Relaxed structures from a DFT study of Pt on Si's site next to Sb on Si's site in Si (Fd-3m)

They can include metastable forms and reference structures, such as a clean host or a free molecule. Learned potentials proposed many of the starting structures, and made any amorphous part.

A periodic cell (PtSbSi254, charge +1), relaxed in r2SCAN:
256
Lattice="-10.8885 10.8885 10.8885 10.8885 -10.8885 10.8885 10.8885 10.8885 -10.8885" pbc="T T T"
Si 10.888 10.885 -10.884
Si 9.525 9.526 -9.525
Si 8.166 10.887 -8.163
Si 14.966 6.807 -6.809
Si 12.244 9.524 -6.806
Si 8.159 8.164 -5.447
Si 13.605 8.164 -5.449
Si 5.451 10.888 -5.436
Si 10.888 10.886 -5.443
Si 5.446 16.323 -5.431
Si 4.081 4.112 -4.054
Si 6.802 6.803 -4.085
Si 12.246 6.801 -4.089
Si 4.085 9.53 -4.081
Si 9.52 9.527 -4.089
Si 6.816 12.249 -4.07
Si 4.084 14.966 -4.076
Si 13.604 5.391 -2.775
Si 8.162 5.442 -2.724
Si 2.718 5.463 -2.703
Si 5.444 8.167 -2.722
Si 10.874 8.164 -2.732
Si 2.724 10.891 -2.723
Si 8.182 10.885 -2.703
Si 5.447 13.607 -2.715
Si 4.083 1.361 -1.357
Si 14.966 1.357 -1.36
Si 20.41 1.357 -1.35
Si 1.365 4.089 -1.35
Si 6.802 4.082 -1.363
Si 12.246 4.078 -1.365
Si 17.701 4.067 -1.368
Si 14.997 6.721 -1.445
Si 9.522 6.806 -1.36
Si 1.364 9.532 -1.36
Si 6.805 9.528 -1.36
Si 12.236 9.535 -1.376
Si 4.082 12.25 -1.359
Si 4.085 6.816 -1.35
Si 13.531 7.995 -0.172
Si 5.443 0 0.001
Si 16.327 0.001 0.006
Si 2.725 2.722 0.004
Si 8.159 2.719 -0.003
Si 13.605 2.718 -0.002
Si 19.055 2.714 0.007
Si 0.008 5.443 0.007
Si 5.444 5.444 0
Si 10.874 5.434 -0.002
Si 16.34 5.417 -0.008
Si 2.721 8.172 0.005
Si 8.162 8.167 0
Si 0.004 10.894 -0.002
Si 5.442 10.888 0
Si 2.722 13.619 -0.007
Si 0.003 16.34 -0.003
Si 4.083 -1.361 1.36
Si 9.525 -1.359 1.359
Si 14.971 -1.362 1.361
Si 1.372 1.349 1.361
Si 6.803 1.361 1.362
Si 12.244 1.36 1.358
Si 17.692 1.357 1.366
Si -1.327 4.049 1.359
Si 4.085 4.085 1.363
Si 9.52 4.077 1.36
Si 14.974 4.071 1.359
Si 1.364 6.807 1.366
Si 6.805 6.807 1.362
Si 12.236 6.79 1.368
Si -1.349 9.525 1.359
Si 4.084 9.527 1.361
Si 9.517 9.533 1.366
Si 6.801 12.25 1.361
Si 1.362 12.255 1.358
Si -1.355 14.979 1.36
Si 4.08 14.973 1.359
Si 1.361 17.696 1.362
Si 5.438 -2.717 2.723
Si 10.888 -2.718 2.719
Si 16.332 -2.721 2.722
Si 2.727 -0.005 2.724
Si 8.166 0.003 2.72
Si 13.616 0.002 2.717
Si 0.02 2.701 2.727
Si 5.451 2.73 2.722
Si 10.888 2.723 2.72
Si 16.335 2.718 2.728
Si -2.669 5.391 2.729
Si 2.724 5.444 2.725
Si 13.616 5.436 2.716
Si 8.182 5.463 2.718
Si 0.004 8.164 2.728
Si 5.443 8.167 2.722
Si 10.925 8.224 2.717
Si -2.714 10.883 2.716
Si 2.72 10.883 2.717
Si 8.159 10.896 2.73
Si -0.002 13.611 2.72
Si 5.439 13.61 2.719
Si 2.719 16.332 2.72
Si -0.008 19.048 2.722
Si 9.522 -4.072 4.079
Si 14.971 -4.08 4.083
Si 6.803 -1.356 4.08
Si 12.261 -1.361 4.072
Si 17.691 -1.361 4.083
Si -1.36 1.358 4.085
Si 4.086 1.366 4.082
Si 9.529 1.363 4.081
Si 14.974 1.36 4.088
Si -4.079 4.078 4.087
Si 1.363 4.081 4.085
Si 6.816 4.097 4.082
Si 12.251 4.083 4.082
Si -1.356 6.801 4.087
Si 4.082 6.807 4.083
Si 9.551 6.833 4.084
Si 14.964 6.79 4.096
Si -4.068 9.535 4.097
Si 1.362 9.524 4.088
Si 6.801 9.527 4.083
Si -1.362 12.248 4.082
Si 4.083 12.238 4.072
Si 9.492 12.27 4.104
Si 1.359 14.97 4.081
Si 6.794 14.977 4.079
Si -1.375 17.683 4.082
Si 8.167 -2.715 5.436
Si 13.614 -2.718 5.444
Si 5.446 0.005 5.44
Si 10.909 0.005 5.424
Si 2.724 2.723 5.446
Si 8.17 2.73 5.44
Si 13.613 2.723 5.445
Si 5.447 5.451 5.441
Si 10.895 5.454 5.438
Si 8.168 8.174 5.443
Si -0.002 10.886 5.445
Si 5.439 10.885 5.444
Si -2.733 13.604 5.438
Si 2.717 13.59 5.424
Si -0.008 16.328 5.44
Si 5.436 16.332 5.436
Si 10.874 -5.419 5.459
Si -2.718 2.718 5.452
Si 0.004 5.44 5.452
Si -2.712 8.164 5.458
Si 2.722 8.159 5.452
Si 10.833 10.929 5.499
Si 8.14 13.625 5.459
Si 9.522 -6.801 6.81
Si 6.812 -4.091 6.789
Si 12.254 -4.072 6.811
Si 4.085 -1.363 6.793
Si 9.561 -1.363 6.771
Si 1.362 1.36 6.806
Si 6.809 1.365 6.8
Si 12.252 1.363 6.804
Si -1.359 4.08 6.813
Si 4.084 4.09 6.799
Si 9.53 4.091 6.803
Si -4.084 6.806 6.81
Si 1.361 6.794 6.819
Si 6.807 6.808 6.804
Si 12.249 6.833 6.781
Si -6.811 9.533 6.816
Si -1.356 9.527 6.812
Si 4.08 9.526 6.807
Si 9.498 9.529 6.835
Si -4.111 12.25 6.781
Si 1.359 12.247 6.804
Si 6.794 12.245 6.811
Si 4.085 14.938 6.771
Si -1.369 14.969 6.803
Si 5.452 -2.73 8.139
Si 8.219 0.006 8.113
Si 10.874 -8.152 8.192
Si 8.164 -5.443 8.168
Si 10.897 -2.715 8.165
Si 2.728 -0.006 8.158
Si 0.006 2.715 8.176
Si 5.446 2.736 8.156
Si 10.892 2.73 8.162
Si -2.72 5.442 8.171
Si 2.726 5.428 8.185
Si 8.168 5.449 8.164
Si 13.614 5.463 8.151
Si -5.445 8.167 8.17
Si 0.003 8.164 8.173
Si 5.444 8.167 8.166
Si 10.889 8.174 8.164
Si -8.174 10.896 8.173
Si -2.741 10.885 8.151
Si 2.719 10.887 8.166
Si 8.147 10.892 8.186
Si -5.452 13.61 8.164
Si -0.008 13.606 8.162
Si 5.436 13.602 8.165
Si 6.889 -1.387 9.443
Si 9.544 -4.091 9.52
Si 4.075 1.374 9.512
Si 9.533 1.365 9.523
Si -4.082 4.082 9.53
Si 6.804 4.088 9.528
Si 12.25 4.097 9.517
Si -6.806 6.807 9.528
Si -1.36 6.803 9.53
Si 4.082 6.805 9.529
Si 9.529 6.808 9.526
Si -9.528 9.527 9.531
Si -4.085 9.528 9.528
Si 1.361 9.528 9.53
Si 6.794 9.525 9.539
Si -1.375 12.249 9.517
Si -1.337 1.362 9.555
Si 1.36 4.059 9.555
Si 5.616 0.08 10.716
Si 8.194 -2.73 10.88
Si 0.036 -0.005 10.946
Si -2.72 2.721 10.896
Si 2.727 2.685 10.947
Si 8.176 2.736 10.886
Si -5.445 5.444 10.889
Si 0 5.442 10.896
Si 5.443 5.448 10.889
Si -8.167 8.167 10.89
Si -2.722 8.167 10.889
Si 2.722 8.168 10.889
Si 8.166 8.167 10.889
Si -0.008 10.888 10.881
Sb 4.204 -1.482 12.128
Si 6.889 -4.167 12.223
Si -4.095 6.817 12.247
Si 1.36 6.809 12.25
Si 6.82 1.374 12.257
Si -1.391 4.112 12.251
Si 4.078 4.093 12.255
Si 6.804 6.805 12.25
Si 1.325 1.397 12.397
Pt 2.728 -0.007 13.604
Si 5.386 2.685 13.606
Si 8.147 5.428 13.607
Si -2.742 5.463 13.614
Si 2.714 5.451 13.618
Si 5.616 -2.894 13.69
Si -0.055 2.777 13.651
Si 1.325 -1.213 15.007
Si 3.935 1.396 15.007
Si 1.34 4.118 14.992
Si 6.777 4.059 14.972
Si 2.727 -2.664 16.296
Si 5.386 -0.005 16.296
Si 5.436 5.442 16.332
Si 2.681 2.776 16.387
Si 1.34 1.382 17.729

A periodic cell (PtSbSi254, net moment 1 μB), relaxed in r2SCAN:
256
Lattice="-10.8885 10.8885 10.8885 10.8885 -10.8885 10.8885 10.8885 10.8885 -10.8885" pbc="T T T"
Si 9.531 9.529 -9.529
Si 10.894 8.172 -8.167
Si 8.171 10.887 -8.164
Si 9.534 6.815 -6.804
Si 6.807 9.529 -6.803
Si 5.445 5.449 -5.443
Si 10.887 5.447 -5.443
Si 8.167 8.169 -5.442
Si 13.607 8.167 -5.441
Si 5.452 10.889 -5.436
Si 5.445 16.32 -5.432
Si 4.079 4.111 -4.064
Si 9.525 4.082 -4.083
Si 6.805 6.809 -4.082
Si 12.248 6.806 -4.078
Si 4.084 9.53 -4.082
Si 9.525 9.529 -4.078
Si 6.817 12.247 -4.067
Si 4.084 14.964 -4.075
Si 13.607 5.399 -2.761
Si 8.164 5.444 -2.723
Si 2.723 5.463 -2.708
Si 5.444 8.169 -2.72
Si 10.88 8.17 -2.716
Si 2.724 10.891 -2.722
Si 8.182 10.888 -2.697
Si 5.446 13.607 -2.714
Si 14.967 1.357 -1.358
Si 1.365 4.081 -1.365
Si 6.801 4.079 -1.366
Si 12.245 4.075 -1.362
Si 17.701 4.067 -1.367
Si 14.99 6.734 -1.422
Si 4.083 6.816 -1.351
Si 9.521 6.805 -1.356
Si 1.365 9.531 -1.358
Si 6.803 9.528 -1.358
Si 4.082 12.249 -1.357
Si 13.54 8.015 -0.131
Si 16.328 -0.001 0.007
Si 2.725 2.718 -0.005
Si 8.157 2.715 -0.005
Si 13.606 2.716 0.001
Si 19.063 2.711 0.001
Si 0.011 5.436 0.001
Si 5.441 5.441 -0.002
Si 10.872 5.428 0
Si 16.342 5.417 -0.004
Si 2.722 8.171 0.007
Si 8.158 8.165 0.003
Si 0.005 10.893 0.001
Si 5.442 10.889 0.003
Si 2.722 13.619 -0.006
Si 0.006 16.342 -0.005
Si 9.521 -1.359 1.357
Si 14.972 -1.362 1.364
Si 1.375 1.347 1.357
Si 6.798 1.357 1.358
Si 12.243 1.359 1.36
Si 17.697 1.357 1.363
Si -1.322 4.043 1.358
Si 4.081 4.079 1.36
Si 9.513 4.071 1.361
Si 14.975 4.069 1.362
Si 1.365 6.801 1.363
Si 6.799 6.8 1.362
Si 12.224 6.782 1.373
Si -1.348 9.524 1.362
Si 4.083 9.527 1.364
Si 9.513 9.521 1.37
Si 1.363 12.255 1.36
Si 6.801 12.25 1.364
Si -1.349 14.985 1.361
Si 4.081 14.977 1.357
Si 1.365 17.701 1.358
Si 5.435 -2.713 2.722
Si 10.885 -2.718 2.719
Si 16.335 -2.719 2.724
Si 2.727 -0.006 2.723
Si 8.162 0.002 2.72
Si 13.614 0.001 2.719
Si 0.025 2.697 2.727
Si 5.438 2.716 2.722
Si 10.884 2.721 2.722
Si 16.339 2.716 2.727
Si -2.663 5.384 2.729
Si 2.723 5.439 2.725
Si 8.152 5.432 2.721
Si 13.614 5.434 2.717
Si 0.006 8.159 2.727
Si 5.441 8.163 2.724
Si 10.864 8.16 2.73
Si -2.712 10.884 2.717
Si 2.72 10.884 2.719
Si 8.158 10.893 2.729
Si 0.001 13.614 2.722
Si 5.439 13.613 2.719
Si -2.711 16.347 2.721
Si 2.72 16.336 2.72
Si 12.157 9.606 4.049
Si 4.078 -4.079 4.083
Si 9.519 -4.072 4.081
Si 14.974 -4.079 4.084
Si 1.362 -1.358 4.087
Si 6.8 -1.356 4.083
Si 12.257 -1.361 4.074
Si -1.356 1.357 4.089
Si 4.08 1.359 4.087
Si 9.524 1.361 4.083
Si 14.976 1.359 4.088
Si -4.076 4.075 4.089
Si 1.364 4.078 4.089
Si 6.795 4.076 4.085
Si 12.248 4.081 4.083
Si -1.353 6.797 4.089
Si 4.081 6.803 4.085
Si 9.509 6.79 4.083
Si 14.964 6.786 4.099
Si -4.065 9.535 4.099
Si 1.363 9.523 4.088
Si 6.8 9.524 4.084
Si 4.083 12.241 4.074
Si -1.359 12.251 4.083
Si 9.496 12.266 4.101
Si -4.068 14.989 4.083
Si 1.361 14.974 4.083
Si 6.794 14.979 4.081
Si 8.164 -2.715 5.44
Si 13.613 -2.718 5.443
Si 5.443 0.003 5.448
Si 10.904 0.003 5.428
Si 8.163 2.723 5.446
Si 13.613 2.722 5.444
Si 5.441 5.443 5.447
Si 10.886 5.446 5.44
Si 8.161 8.165 5.446
Si 0 10.886 5.444
Si 5.439 10.885 5.443
Si -2.725 13.613 5.44
Si 2.718 13.594 5.428
Si 5.436 16.334 5.44
Si 10.877 -5.421 5.454
Si 0.003 -0.001 5.453
Si -2.715 2.716 5.456
Si 2.723 2.719 5.453
Si 0.005 5.437 5.456
Si -2.71 8.165 5.457
Si 2.721 8.158 5.453
Si 10.84 10.899 5.466
Si 8.142 13.622 5.454
Si 9.524 -6.803 6.805
Si 6.809 -4.088 6.797
Si 12.253 -4.073 6.81
Si 4.083 -1.361 6.807
Si 9.555 -1.362 6.779
Si 1.363 1.359 6.818
Si 6.804 1.362 6.811
Si 12.252 1.362 6.804
Si -1.355 4.077 6.82
Si 4.081 4.086 6.81
Si 9.528 4.084 6.805
Si -4.084 6.806 6.807
Si 1.363 6.794 6.821
Si 6.801 6.805 6.806
Si 12.25 6.831 6.772
Si -1.354 9.526 6.813
Si 4.08 9.526 6.807
Si 9.499 9.53 6.824
Si -4.11 12.248 6.772
Si 1.36 12.247 6.804
Si 6.795 12.246 6.81
Si 4.083 14.944 6.779
Si 8.211 0.003 8.127
Si 13.609 5.461 8.146
Si -5.455 8.177 8.146
Si -2.74 10.889 8.146
Si 10.887 -8.166 8.164
Si 8.167 -5.445 8.167
Si 5.45 -2.728 8.154
Si 10.896 -2.716 8.166
Si 2.726 -0.005 8.177
Si 0.007 2.715 8.19
Si 5.44 2.73 8.173
Si 10.892 2.726 8.164
Si -2.722 5.443 8.17
Si 2.722 5.428 8.191
Si 8.166 5.446 8.166
Si 0.003 8.164 8.174
Si 5.441 8.166 8.168
Si 10.887 8.172 8.155
Si 2.719 10.886 8.167
Si 8.147 10.887 8.181
Si -5.45 13.611 8.155
Si -0.005 13.606 8.164
Si 5.438 13.602 8.166
Si 9.543 -4.091 9.522
Si 6.876 -1.38 9.466
Si 1.347 -1.349 9.539
Si 4.07 1.375 9.539
Si 9.535 1.365 9.526
Si -4.082 4.082 9.531
Si 6.805 4.089 9.532
Si 12.252 4.096 9.516
Si -6.806 6.812 9.515
Si -1.36 6.804 9.531
Si 4.082 6.807 9.531
Si 9.531 6.809 9.522
Si -4.09 9.528 9.515
Si 1.361 9.528 9.531
Si 6.794 9.527 9.537
Si -6.807 12.247 9.517
Si -1.375 12.246 9.516
Si 9.529 12.245 9.524
Si -1.335 1.354 9.568
Si 1.367 4.057 9.568
Si 5.594 0.07 10.758
Si 8.193 -2.732 10.885
Si -2.721 2.723 10.898
Si 8.182 2.738 10.889
Si -0.002 5.443 10.898
Si -5.448 5.45 10.883
Si 5.445 5.453 10.891
Si -8.166 8.17 10.881
Si -2.729 8.169 10.883
Si 2.721 8.168 10.892
Si 8.169 8.17 10.886
Si -10.885 10.885 10.884
Si -5.448 10.887 10.881
Si -0.009 10.888 10.883
Si 0.038 0.007 10.974
Si 2.715 2.684 10.974
Si 6.896 -4.174 12.229
Sb 4.187 -1.465 12.208
Si -4.1 6.821 12.246
Si -6.807 9.529 12.245
Si 6.828 1.386 12.262
Si -1.396 4.118 12.255
Si 4.089 4.097 12.258
Si 1.36 6.809 12.252
Si 6.81 6.811 12.25
Si 1.333 1.389 12.436
Si 5.45 2.746 13.619
Si -0.061 2.783 13.647
Si -2.748 5.469 13.613
Si 2.717 5.452 13.618
Si 5.626 -2.905 13.695
Pt 2.708 0.014 13.667
Si 4.004 1.453 14.937
Si 1.343 4.114 14.99
Si 2.701 -2.665 16.27
Si 5.386 0.021 16.27
Si 2.711 2.771 16.354
Si 4.07 -1.349 17.664
Si 1.352 1.369 17.682
Si 2.715 0.006 19.04
Si 1.363 -1.36 20.405

A periodic cell (PtSbSi254, charge -1), relaxed in r2SCAN:
256
Lattice="-10.8885 10.8885 10.8885 10.8885 -10.8885 10.8885 10.8885 10.8885 -10.8885" pbc="T T T"
Si 10.731 8.161 -8.068
Si 8.149 8.149 -5.453
Si 9.569 9.544 -4.19
Si 6.791 6.803 -4.086
Si 6.807 12.253 -4.092
Si 4.078 14.983 -4.07
Si 12.188 6.685 -3.998
Si 10.871 8.181 -2.753
Si 8.195 10.875 -2.772
Si 5.438 2.717 -2.714
Si 8.159 5.443 -2.728
Si 13.621 5.392 -2.687
Si 5.439 8.167 -2.725
Si 5.446 13.609 -2.725
Si 2.721 16.345 -2.697
Si 6.804 4.084 -1.36
Si 4.082 6.811 -1.363
Si 9.523 6.814 -1.377
Si 1.363 9.529 -1.361
Si 6.821 9.532 -1.389
Si 4.085 12.246 -1.368
Si 4.079 1.365 -1.343
Si 12.249 4.05 -1.338
Si 1.355 14.986 -1.339
Si 5.422 -0.003 0.037
Si 10.888 -0.003 0.004
Si 8.17 2.724 -0.002
Si 13.609 2.703 0.017
Si 2.715 2.751 -0.013
Si 10.889 5.45 -0.013
Si 0.002 5.452 -0.002
Si 5.446 5.453 -0.002
Si 2.722 8.168 0.001
Si 8.166 8.171 -0.012
Si 0.003 10.888 0.004
Si 5.455 10.885 -0.016
Si 2.723 13.602 -0.007
Si 0.002 16.355 0.037
Si 0.005 -0.006 0.062
Si 9.533 9.529 1.347
Si 6.813 12.244 1.349
Si 9.528 -1.364 1.363
Si 14.968 -1.363 1.364
Si 4.03 -1.311 1.447
Si 1.386 1.403 1.374
Si 6.81 1.37 1.363
Si 12.247 1.351 1.374
Si 17.676 1.366 1.359
Si 4.09 4.094 1.357
Si 9.532 4.092 1.356
Si 14.965 4.086 1.362
Si 1.362 6.809 1.364
Si 6.812 6.814 1.356
Si 12.248 6.809 1.352
Si -1.352 9.529 1.374
Si 4.092 9.529 1.354
Si 1.364 12.248 1.363
Si 4.081 14.958 1.353
Si 1.31 17.746 1.447
Si 8.17 0.004 2.722
Si 13.61 -0.003 2.73
Si 19.033 0.011 2.71
Si -0.011 2.743 2.71
Si 10.89 2.729 2.721
Si 16.322 2.731 2.723
Si 5.505 2.785 2.718
Si 2.726 5.449 2.721
Si 8.195 5.476 2.719
Si 13.606 5.452 2.72
Si 0.002 8.166 2.73
Si 5.45 8.17 2.72
Si 10.896 8.176 2.716
Si 2.728 10.886 2.719
Si 8.174 10.885 2.716
Si -0.004 13.606 2.722
Si 5.453 13.602 2.716
Si 2.712 16.315 2.707
Si 2.727 0.157 2.821
Pt 1.307 -1.307 3.879
Si 6.816 -1.363 4.088
Si 12.248 -1.363 4.083
Si 17.687 -1.36 4.078
Si -1.413 1.413 4.06
Si 9.531 1.367 4.082
Si 14.967 1.367 4.088
Si 4.162 1.452 4.072
Si 1.36 4.09 4.078
Si 6.847 4.129 4.083
Si 12.249 4.091 4.086
Si -1.368 6.809 4.088
Si 4.088 6.809 4.08
Si 9.546 6.825 4.086
Si 1.362 9.528 4.083
Si 6.814 9.527 4.082
Si -1.368 12.246 4.082
Si 4.093 12.243 4.081
Si 1.362 14.96 4.088
Si -1.452 17.615 4.072
Si 0 0 5.225
Sb 2.762 -2.763 5.382
Si 8.179 -2.726 5.442
Si 13.61 -2.721 5.439
Si 5.476 0.036 5.432
Si 10.891 0.006 5.444
Si 16.33 0.001 5.441
Si 2.739 2.739 5.435
Si 8.184 2.741 5.444
Si -2.755 2.755 5.434
Si -0.002 5.446 5.441
Si 5.454 5.455 5.444
Si 2.721 8.166 5.439
Si -0.007 10.885 5.444
Si 5.452 10.885 5.446
Si -2.742 13.593 5.444
Si 2.725 13.597 5.442
Si -0.036 16.3 5.432
Si 13.609 2.732 5.451
Si 10.896 5.456 5.452
Si -2.732 8.167 5.451
Si 8.175 8.172 5.451
Si 1.344 1.319 6.698
Si 14.965 -6.81 6.81
Si 6.829 -4.093 6.807
Si 12.25 -4.077 6.797
Si 9.533 -1.358 6.804
Si 14.969 -1.36 6.801
Si 6.828 1.379 6.807
Si 12.249 1.369 6.81
Si -1.365 4.081 6.796
Si 4.085 4.097 6.803
Si 9.537 4.095 6.812
Si -4.095 6.81 6.818
Si 1.359 6.807 6.801
Si 6.81 6.812 6.81
Si 12.251 6.812 6.822
Si -6.813 9.526 6.822
Si -1.37 9.527 6.81
Si 4.077 9.526 6.797
Si 9.534 9.525 6.82
Si -4.095 12.24 6.812
Si 1.358 12.243 6.804
Si 6.819 12.238 6.813
Si -1.38 14.948 6.807
Si 4.092 14.947 6.807
Si 4.203 -1.3 6.891
Si 2.707 0.017 8.136
Si 0.013 2.693 8.117
Si 10.891 -8.175 8.185
Si 8.18 -5.452 8.172
Si 13.608 -5.432 8.157
Si 5.496 -2.733 8.202
Si 10.892 -2.719 8.164
Si 8.176 0.003 8.167
Si 13.61 -0.001 8.162
Si 5.445 2.729 8.16
Si 10.893 2.733 8.177
Si -2.721 5.442 8.163
Si 2.721 5.449 8.164
Si 8.171 5.449 8.175
Si -5.457 8.167 8.192
Si 0 8.167 8.162
Si 5.431 8.168 8.157
Si 10.892 8.17 8.191
Si -8.17 10.884 8.191
Si -2.734 10.884 8.177
Si 2.719 10.885 8.164
Si 8.175 10.885 8.185
Si -0.004 13.6 8.167
Si 5.451 13.597 8.172
Si 6.809 -6.809 9.529
Si 12.253 -6.785 9.515
Si 4.086 -4.087 9.527
Si 9.534 -4.079 9.528
Si 1.364 -1.364 9.5
Si -1.354 1.354 9.494
Si 4.074 1.364 9.511
Si 9.532 1.362 9.53
Si -4.085 4.084 9.525
Si 1.356 4.067 9.499
Si 6.804 4.084 9.528
Si -1.359 6.803 9.521
Si 4.077 6.806 9.526
Si 9.523 6.809 9.546
Si -4.098 9.533 9.549
Si 1.359 9.525 9.528
Si 6.784 9.523 9.515
Si -1.362 12.244 9.53
Si 4.078 12.242 9.528
Si 9.541 -9.542 9.561
Si 6.838 -1.361 9.551
Si -6.827 6.827 9.573
Si -9.534 9.533 9.565
Si 8.166 -8.166 10.895
Si 5.445 -5.446 10.889
Si 2.719 -2.72 10.876
Si 8.185 -2.722 10.906
Si 0.002 -0.002 10.866
Si 5.438 -0.001 10.876
Si -2.714 2.714 10.869
Si 2.717 2.722 10.877
Si 8.164 2.717 10.887
Si -5.446 5.445 10.892
Si 0.003 5.432 10.872
Si 5.435 5.442 10.887
Si -2.714 8.165 10.882
Si 2.72 8.166 10.889
Si 8.136 8.173 10.875
Si 5.436 10.886 10.886
Si -8.188 8.188 10.96
Si 9.522 -6.788 12.247
Si 4.079 -1.36 12.241
Si 1.359 1.355 12.236
Si 6.795 1.356 12.245
Si -1.356 4.075 12.237
Si 4.073 4.076 12.244
Si -4.071 6.807 12.241
Si 1.359 6.796 12.242
Si 6.794 6.798 12.246
Si 6.802 -4.077 12.251
Si 9.518 4.077 12.251
Si 9.485 9.501 12.262
Si 8.157 -5.434 13.612
Si 5.436 -2.718 13.608
Si 2.712 -0.008 13.605
Si 8.159 -0.003 13.61
Si 0.003 2.714 13.604
Si 5.412 2.693 13.608
Si -2.714 5.435 13.604
Si 2.718 5.438 13.609
Si 8.103 5.382 13.606
Si -5.427 8.176 13.595
Si 0.002 8.16 13.608
Si 5.439 8.162 13.61
Si -6.634 6.633 14.894
Si 6.778 -6.779 14.972
Si 4.072 -4.072 14.974
Si 1.366 -1.366 14.973
Si 6.797 -1.361 14.975
Si -1.336 1.335 14.969
Si 4.063 1.342 14.974
Si -4.026 4.025 14.967
Si 6.759 4.04 14.971
Si 1.361 4.074 14.971
Si -1.355 6.795 14.97
Si 4.078 6.8 14.969
Si 5.426 -5.427 16.338
Si 2.719 -2.72 16.343
Si 0.013 -0.014 16.342
Si 5.432 -0.008 16.34
Si -2.683 2.683 16.337
Si 2.716 2.713 16.339
Si -5.359 5.358 16.35
Si 0.003 5.436 16.335
Si 5.433 5.434 16.333
Si 1.362 1.354 17.709
Si -1.35 4.069 17.701
